[DFT (PBEsol)] Co2PtNi2 [R3m], +2.4% biaxial strain in the (0001) plane, other dimensions held: mean nearest-neighbour distance = 2.489 Å, shortest Pt–neighbor distance in the first coordination shell = 2.624 Å, longest Pt–X distance (X = first-shell neighbor) = 2.674 Å
[MACE-MPA-0 (machine-learned potential)] In2AlN3 [Cm]: E_form = -0.40 eV/atom